Crystal, Case, Method, E_mix (reference: TiPt2S2Se4 and TiPt2Te2Se4 sheets of the same type) [meV atom⁻¹]
TiPt2TeSSe4, 2D sheet, r2SCAN, 46.63